Computed values

Sb + Re system (two neutral atoms in free space), lowest-energy electronic solution found, vs. two non-interacting atoms
functional: scalar-relativistic MP2
remark: not checked against measurements; lacks spin-orbit coupling, which matters here; less sure, as one determinant describes the pair poorly
interaction energy at a separation of 2.4 Å: -0.957 eV

a-InGaZnO (In:Ga:Zn = 3:1:2), Ga atom (bonded to 4 O; 3.26 Å from the defect) at interstitial H (charge -1; as H on metal; nearest metals Zn at 1.8 Å, In at 1.9 Å, In at 2.8 Å, Zn at 3.1 Å and Ga at 3.3 Å)
functional: LAK on r2SCAN geometries
remark: such values missed their lab check; a learned potential made the glass; usually not the lowest form at this charge; the sign means little, as η is near 1
⁷¹Ga C_Q: 13.9 MHz

Ru (ruthenium) (space group P6_3/mmc), freestanding 0.64-nm-thick (0001)-oriented thin film, 3 atomic planes, ordered array of 7.9 N adatoms per nm² on the upper surface
functional: r²SCAN
remark: this method missed its lab check on elements' work functions
mean work function φ (upper and lower surfaces): 5.47 eV

In2Au2Ba (space group Pnma), r2SCAN-relaxed structure, b < a < c
functional: r2SCAN + Boltzmann transport with a constant mean free path
remark: this method missed its lab check; so anisotropic that a polycrystal's value can lie far from the mean
low-field Hall coefficient R0 for H ∥ a at T = 295 K: 0.608 ×10⁻¹⁰ m³/C
ordinary Hall effect (OHE) coefficient in a weak b-axis magnetic field at 295 K (negative for electrons): 7.70 ×10⁻¹⁰ m³/C
weak-field ordinary Hall constant at 295 K for a c-axis field (positive if hole-like): 1.73 ×10⁻¹⁰ m³/C
orientationally averaged weak-field ordinary Hall coefficient at 295 K: 3.34 ×10⁻¹⁰ m³/C

Ru monomer on Cu(100) with a quarter of the first-layer atoms replaced by Ag
functional: r2SCAN+rVV10
remark: this method missed its lab check on metal adatoms; the adatom is metastable, as it's lower once it enters or rearranges the surface; the added element's arrangement is assumed
atomic adsorption energy with respect to the isolated atom (negative means binding): -3.598 eV

NEt3 adsorbed on Mo(110), with half a layer of O in threefold hollows (2×1), non-dissociative adsorption, θ = 0.89 nm⁻²
functional: r2SCAN+rVV10
q_ads (Bader, net): 0.09 e
adsorbate-induced work-function shift, Δφ: -0.95 eV

a-TiO2 with an OH site density of 4.1 sites/nm², reaction O-H* + Ru(EtCp)2 → O-Ru(EtCp)* + EtCpH (Ru(EtCp)2 = bis(ethylcyclopentadienyl)ruthenium) at a full inhibitor layer of 3-hexyne (bound by hexyne + H* → C6H11*; 2.7 per nm²), 1.46 nm² periodic slab model
functional: r2SCAN+rVV10
remark: an unconfirmed saddle; one patch of a glass that a learned potential made
qB(reacting O, TS) from Bader charge analysis: -1.10 e
qB(reacting H, TS) from Bader charge analysis: 0.41 e
qB(reacting Ru, TS) from Bader charge analysis: 0.81 e
qB(reacting C, TS) from Bader charge analysis: -0.19 e

the gas-phase reaction MoF5(OiPr) → MoF5 + OiPr
functional: PBE0-D3(BJ)
Mo-O internuclear distance to the outgoing ligand in the undissociated reactant: 1.789 Å
sum of Wiberg-Mayer bond orders to the leaving ligand: 1.18
relaxed bond stiffness (inverse compliance) of the bond being cleaved: 503 N/m
q_Bader(leaving ligand) in the reactant: -0.27 e
electronic bond dissociation energy without fragment relaxation: 395 kJ mol⁻¹

m-HfO2(001)/a-SiO2 heterostructure, Si atom (bonded to 4 O at 1.61 to 1.64 Å; 0.6 Å into the amorphous SiO2 from the interface) in a stack
functional: HSE06 ΔSCF
remark: atoms' shifts narrowly missed their lab check; one small model of the interface; the frozen core made Si's shifts 12% too large in test molecules
Si 2p XPS peak shift towards higher binding energy from the average position inside the amorphous SiO2: -0.56 eV

amorphous In-Ga oxide (In:Ga = 3:1), O atom (bonded to 4 In; 3.29 Å from the defect) at interstitial H (charge +1; as a hydroxyl; nearest metals In at 2.5 Å, In at 2.6 Å, In at 2.8 Å, In at 2.9 Å and In at 2.9 Å)
functional: HSE06 on r2SCAN geometries
remark: such values missed their lab check; a learned potential made the glass
¹⁷O NMR quadrupolar coupling parameter C_Q: 3.42 MHz

reaction Al(Me-amd)(CH3)* → Al(CH3)* + Me-amd* on Al-terminated θ-CuAl2(001), Me-amd: N,N'-dimethylacetamidinate
functional: RPBE//rev-vdW-DF2
forward activation barrier from the adsorbed reactant: 0.29 eV

amorphous In-Ga-Zn oxide (In:Ga:Zn = 2:2:1), O atom (bonded to 1 In and 2 Ga; to 1 In, 2 Ga and 1 Zn without the defect; 2.64 Å from the defect) at interstitial H (charge -1; as H on metal; nearest metals Ga at 1.7 Å, Zn at 1.7 Å, In at 3.0 Å, Ga at 3.0 Å and In at 3.2 Å)
functional: r²SCAN
remark: such values missed their lab check; a learned potential made the glass; usually not the lowest form at this charge; includes a lasting rearrangement of the glass
¹⁷O NMR quadrupolar coupling parameter C_Q: 4.89 MHz
quadrupole asymmetry parameter η: 0.79

CH3C(CH)O adsorbate on the Ni/Si-terminated NiSi(111) facet
functional: optB88-vdW//rev-vdW-DF2
remark: the same calculation in rev-vdW-DF2 missed its lab check
formation energy (gas-phase references: CH4, H2O, H2): 1.53 eV

WSi2 (tungsten disilicide) (space group I4/mmm), (101) slab, outer planes as cut: W/Si/Si/W at depths of 0.0/1.0/2.0/3.0 Å, axes: 3.2 × 3.2 × 7.9 Å
functional: optB88-vdW//rev-vdW-DF2
remark: not checked against measurements
work function: 4.24 eV
measured: WSi2 (I4/mmm): work function 4.62 eV

substitutional Ru at the Ir site 2.3 Å below the Al/Ir-terminated IrAl(110) surface
functional: r2SCAN+rVV10 on rescaled rev-vdW-DF2 geometries
remark: the same calculation in rev-vdW-DF2 missed its lab check on pure metals
E_f(Ru_Ir) with respect to solid Ru and Ir: 0.36 eV
E_seg (vs. equivalent site 4.4 Å deep, negative when this site is preferred): 0.21 eV

interstitial O in amorphous Ga2O3, at a site where it rests at charge 0 as a peroxide ion, with O bonded to Ga at 1.92 Å, Ga at 2.08 Å, and O bonded to Ga at 1.89 Å, Ga at 2.10 Å, Fermi level at the conduction band minimum, against ½O2
functional: HISS
remark: a learned potential made the glass; not checked against measurements, and a related check on crystals missed; one site in one model; includes a lasting rearrangement of the glass
E_f (q = -2): -2.88 eV

HfO2 (amorphous, 6.7 surface OH per nm²), surface Hf atom (bonded to 6 O, and to F of the adsorbate; 3.1 Å below the adsorbate-free surface's top heavy atom) beside intact adsorbed SiF4, surface coverage 0.84 nm⁻²
functional: PBEsol ΔSCF on r2SCAN+rVV10 geometries
remark: its lab check passed, but had no case like this; one small patch, and a learned potential made the glass; less sure for a transition metal in a compound
Hf 4f7/2 relative binding energy (substrate line set to zero): 0.67 eV

B at the Σ3 (112)[1-10] symmetric tilt grain boundary in fcc Ir, interstitial, 1.38 solute atoms per nm²
functional: r2SCAN + Landauer transport
remark: this method missed its lab check on pure metals' clean boundaries; may not be converged
added area-specific resistance vs. the undoped boundary: -0.031 fΩ m²
specific resistance: 0.543 fΩ m²
mean electron reflection probability: 52.0 %
Landauer conductance per unit area: 0.9568 ×10¹⁵ S/m²

aqueous [PO(OH)3], tetrahedral, singlet
functional: ωB97M-V/SMD//B3LYP-D4 with no outer waters
HOMO energy level (E_HOMO): -11.412 eV
LUMO energy (may be a diffuse state): 0.733 eV
ΔG_solv (implicit solvent): -77.5 kJ mol⁻¹
molecular dipole moment: 5.14 D

bare tungsten(110), reaction MoOCl4 → MoOCl3* + Cl* at a full inhibitor layer of butanal (bound by butanal → C4H7O* + ½ H2; 4.0 per nm²), less one molecule per cell,, 1.48 nm² supercell, gas pressure 10 Pa
functional: transition-state theory on r2SCAN+rVV10
remark: not checked against measurements; from a constrained structure, not a true saddle; the inhibitors move aside, over an unknown barrier; the product can fall back, so it assumes a further step that takes 1 s; with estimated vibrations
log₁₀ of the net reaction rate per surface site (s⁻¹) at 250 °C, side reactions ignored: 2.3
log₁₀ of the net reaction rate per surface site (s⁻¹) at 400 °C, side reactions ignored: 1.8
log₁₀ of the net reaction rate per surface site (s⁻¹) at 550 °C, side reactions ignored: 1.4

NiAl(110) slab, initially bare, with N surface coverage of 13.0 atoms per square nanometre, in-plane supercell area: 0.92 nm2
functional: r2SCAN+rVV10
remark: a rebuilt layer, which a real surface needn't reach
average Bader charge before modification on lifted surface Al bonded to 3 added N: 1.68 e
mean net Bader charge after modification, lifted surface Al atoms bonded to 3 added N atoms: 2.45 e
initial mean length of the Al–Ni back bonds that survive modification, for surface Al that ends up lifted and bonded to 3 added N: 2.483 Å
mean interatomic distance r(Al–Ni) in the modified structure for intact back bonds of outward-displaced surface Al coordinated by 3 added N: 2.759 Å

Al7ScN8 (space group Cm), chromium at the scandium position, ordered phase of the alloy
functional: HSE
remark: this method missed its lab check on levels
0–0 transition energy for hole capture starting from charge state 0: 2.80 eV
reorganization energy for hole capture by the q = 0 defect: 0.85 eV
mean phonon energy ħω for hole capture at q = 0: 84 meV
Huang–Rhys factor S (lower bound, hole capture, q = 0): 10.2
classical energy barrier for hole capture by multiphonon emission at charge 0: 1.11 eV
peak emission energy Eem for hole capture at charge 0 (if radiative): 1.95 eV

gas-phase reaction InCl3 → InCl2 + Cl
functional: CCSD(T)//PBE0-D3(BJ)
remark: not checked against measurements
enthalpy of bond dissociation at 298 K: 353.5 kJ mol⁻¹

tetragonal (P42/nmc) Hf0.5Zr0.5O2 with Si on 6.25% of the cation sites, clamped to the polar phase's (111) plane at +1% biaxial strain, in its own lowest orientation, one quasi-random Hf15Zr15Si2O64 cell
functional: HSE06 on r2SCAN+rVV10 geometries
remark: the same calculation in r2SCAN+rVV10 missed its lab check; the monoclinic phase is strongly distorted; the tetragonal cell is distorted, and is tetragonal only on average
excess energy over the monoclinic thin film: -38.3 meV per formula unit

ZrN(100)-supported Au_2 cluster (bare support), unreacted with the surface
functional: r2SCAN+rVV10
remark: this method missed its lab check; the program warned about an electronic state
energy of the heaped or upright form less the flat-lying form: 1.72 eV

a 5-atom Pt cluster on Ti(0001), lowest form found, unreacted with the surface
functional: GGA-PBEsol
remark: the same calculation in r2SCAN+rVV10 missed its lab check; includes a change of the slab's own moment; a larger cell may hold a lower, longer shape; the program warned about an electronic state; the slab's magnetism may be an artefact
energy to remove one atom from the cluster as an isolated adatom: -0.03 eV

the reaction AlBr* + H* → Al* + HBr* on Al-terminated Al3Ta(110)
functional: RPBE//rev-vdW-DF2
remark: this method puts whole depositions too far uphill; the surface itself rearranges
energy of reaction with all species adsorbed separately: 0.91 eV

the gas-phase protolysis ZrCl4 + N2H4 → Zr(NH2NH)Cl3 + HCl
functional: PW6B95-D3(BJ)//ωB97X-D3(BJ)
remark: the same calculation in ωB97M-V missed its lab check on transition metals' reaction enthalpies
enthalpy of reaction at 298 K: 18.4 kJ mol⁻¹

bis(1-dimethylamino-2-propoxo)copper adsorbed on α-cristobalite SiO2(101) with 4.9 single silanols per nm², coverage 0.61 per nm², intact
functional: ωB97M-V//r2SCAN+rVV10
remark: the same calculation in r2SCAN+rVV10 missed its lab check
adsorption energy (negative if bound): -1.91 eV

gas-phase dissociative electron attachment e⁻ + PbMe → Pb + CH3⁻
functional: r2SCAN-D4//ωB97X-D3(BJ)
remark: not checked against measurements; an atom's spin-orbit lowering may be too small
thermodynamic energy threshold E_thr at 0 K: 1.58 eV

interstitial H in amorphous In-Ga-Zn oxide (In:Ga:Zn = 4:2:3), mean over sites
functional: DD-PBE0 + transition-state theory with r2SCAN prefactors
remark: a learned potential made the glass; not checked against measurements; only 10 of 24 sites gave a value; a larger cell would probably lower r2SCAN's barrier at most sites
log10 of the hop rate (s⁻¹) for the lowest-barrier jump of metal-bound H to form a hydroxyl, charge state -1, 100 °C: -1.7
log10 of the hop rate (s⁻¹) for the lowest-barrier jump of metal-bound H to form a hydroxyl, charge state -1, 250 °C: 2.5
log10 of the hop rate (s⁻¹) for the lowest-barrier jump of metal-bound H to form a hydroxyl, charge state -1, 400 °C: 5.0

hydroxylated tetragonal SrTiO3(001), SrO-ended, with 3.3 OH that bridge two Sr and 3.3 lattice OH per nm²
functional: HSE06 ΔSCF on r2SCAN+rVV10 geometries
remark: its lab check passed, but had no case like this; the real surface's full reconstruction is left out; the surface is metastable, as it has a lower form
bulk-like O 1s binding energy at about 5 Å depth (vacuum-level reference, calibrated using one measured line): 532.50 eV